Simulation summary

Q: What does harmonic transition-state theory on r2SCAN+rVV10//rev-vdW-DF2 give for the reaction Ru(tmm)(CO)3* → Ru(CH2C(CH)CH2)(CO)3* + H* on Ru(10-15) precovered with 8.9 O per nm² (1.69 nm² cell, tmm: trimethylenemethane) (remark: the same calculation in rev-vdW-DF2 missed its lab check on clean surfaces' barriers; the layer rearranges into a higher form than its reference, and a lower one may exist; an adsorbed state may be short-lived; the layer has a lower arrangement that the search missed; the search may have missed a lower arrangement of the layer; the barrier may be too low, as DFT didn't follow the whole path; may be too fast, as any rise to the separated fragments isn't counted)?
A: The log10 of the forward rate constant in s⁻¹ (200 °C) is 0.2, the log10 of the forward rate constant in s⁻¹ (300 °C) is 2.5 and the log10 of the forward rate constant in s⁻¹ (400 °C) is 4.1.

Q: What does harmonic transition-state theory on RPBE//rev-vdW-DF2 give for Mo(N(CH3)2)4* → Mo(N(CH3)2)3* + N(CH3)2* on Si-precovered Mo(321) (5.4 Si nm⁻²) (supercell area of 1.67 nm²) (remark: the barrier may be too high, as the path starts above the reactants' lowest state; only an estimate, as no saddle converged; may be too fast, as any rise to the separated fragments isn't counted; the reactant is unbound in this method, so this means little)?
A: The log10 of the forward rate constant in s⁻¹ (200 °C) is 3.8, the log10 of the forward rate constant in s⁻¹ (300 °C) is 5.5 and the log10 of the forward rate constant in s⁻¹ (400 °C) is 6.7.

Q: What does harmonic transition-state theory on r2SCAN+rVV10//rev-vdW-DF2 give for the reaction Ru(acac)3* + H* → Ru(acac)2* + Hacac* on Al-terminated RuAl(100) precovered with 11.2 H per nm² (1.61 nm² cell, Hacac: acetylacetone (enol), acac: acetylacetonate) (remark: the same calculation in rev-vdW-DF2 missed its lab check on clean surfaces' barriers; the barrier may be far too high, as the path may not begin at the reactant's lowest pose; a lower path, on which other bonds change too, may exist; only an estimate, as no saddle converged; may be too fast, as any rise to the separated fragments isn't counted)?
A: The log10 of the forward rate constant in s⁻¹ (200 °C, per site at unit coverages) is -13.1, the log10 of the forward rate constant in s⁻¹ (300 °C, per site at unit coverages) is -8.5 and the log10 of the forward rate constant in s⁻¹ (400 °C, per site at unit coverages) is -5.3.

Q: What does harmonic transition-state theory on rev-vdW-DF2 give for AlClI2* → AlClI* + I* on Al/Cu-terminated η2-CuAl(001) (axes b < c < a) (remark: this method missed its lab check on barriers)?
A: The log10 of the forward rate constant in s⁻¹ (200 °C) is 8.9, the log10 of the forward rate constant in s⁻¹ (300 °C) is 9.5, the log10 of the forward rate constant in s⁻¹ (400 °C) is 10.0, the log10 of the backward rate constant in s⁻¹ (300 °C, per site at unit coverages) is 9.4 and the log10 of the reaction probability per collision from the gas (300 °C) is 0.0.

Task: estimate the harmonic transition-state theory on RPBE//rev-vdW-DF2 result for the Zr(CH3O)(CH3)* → Zr(CH3O)* + CH3* step on the Si-terminated ZrSi2(021) slab (bulk axes ordered c < a < b).
Answer: log10 of the forward rate constant in s⁻¹ (200 °C) 10.8, log10 of the forward rate constant in s⁻¹ (300 °C) 11.2, log10 of the forward rate constant in s⁻¹ (400 °C) 11.4 and log10 of the backward rate constant in s⁻¹ (300 °C, per site at unit coverages) 4.0

Q: What does harmonic transition-state theory on rev-vdW-DF2 give for Al(CH3)3Cl(ads) → Al(CH3)3(ads) + Cl(ads) on the Ni(111) surface (remark: this method missed its lab check on barriers; a bond is so stretched that an adsorbate may be little more than its pieces; further bonds break past the saddle)?
A: The log10 of the forward rate constant in s⁻¹ (200 °C) is 11.2, the log10 of the forward rate constant in s⁻¹ (300 °C) is 11.4 and the log10 of the forward rate constant in s⁻¹ (400 °C) is 11.6.

Task: estimate the harmonic transition-state theory on RPBE//rev-vdW-DF2 result for the surface reaction NH3* + Br* → NH2* + HBr* on an Mo/Si-terminated tetragonal MoSi2(110) slab.
Answer: log10 of the forward rate constant in s⁻¹ (200 °C, per site at unit coverages) -5.5, log10 of the forward rate constant in s⁻¹ (300 °C, per site at unit coverages) -2.5, log10 of the forward rate constant in s⁻¹ (400 °C, per site at unit coverages) -0.4 and log10 of the backward rate constant in s⁻¹ (300 °C, per site at unit coverages) 9.8

Task: estimate the harmonic transition-state theory on rev-vdW-DF2 result for HI_ads + O_ads -> OH_ads + I_ads on Mo5Si3(110) (Si-terminated) (remark: this method missed its lab check on barriers).
Answer: log10 of the forward rate constant in s⁻¹ (200 °C, per site at unit coverages) 10.2, log10 of the forward rate constant in s⁻¹ (300 °C, per site at unit coverages) 10.6, log10 of the forward rate constant in s⁻¹ (400 °C, per site at unit coverages) 10.9 and log10 of the backward rate constant in s⁻¹ (300 °C, per site at unit coverages) 0.6